DFT results

## IrWO4 [I41md, #109]
PBEsol results
enthalpy of formation: -1.4 eV atom⁻¹

## Ga5AlN3As3 [P3m1, #156]
BEEF-vdW results
enthalpy of formation: -0.1 eV atom⁻¹

## YNiMn [Pmma, #51]
HSE06 results
remark: doubtful: a missing or small moment may come from starting with too little spin, or none
enthalpy of formation: 0.6 eV atom⁻¹

## Ba2AlBiO6 [Fm-3m, #225]
PBEsol results
enthalpy of formation: -2.4 eV atom⁻¹

## TaRh2 [Pnma, #62]
OFR2 results
remark: doubtful: it includes the strain energy of another functional's geometry
enthalpy of formation: -0.6 eV atom⁻¹

## Hf2PdNi3Al2 [P3m1, #156]
HSE06 results
remark: doubtful: it includes the strain energy of another functional's geometry
enthalpy of formation: -0.7 eV atom⁻¹

## Al5N2Sb3 [Cm, #8]
r2SCAN results
enthalpy of formation: -0.4 eV atom⁻¹

## ordered Ta0.5Nb0.5Fe2 [P-3m1, #164]
r2SCAN results
enthalpy of formation: -0.1 eV atom⁻¹

## Nb2Ni5Pd5 [Pmmm, #47]
r2SCAN results
enthalpy of formation: -0.2 eV atom⁻¹

## Cs3TlF4 [R3m, #160]
r2SCAN results
enthalpy of formation: -2.6 eV atom⁻¹

## Mn5Ru [Amm2, #38]
MACE-MPA-0 (machine-learned potential) results
enthalpy of formation: 0.0 eV atom⁻¹

## MnGeSe4 [C2/m, #12]
PBEsol results
remark: doubtful: it includes the strain energy of another functional's geometry
enthalpy of formation: -0.3 eV atom⁻¹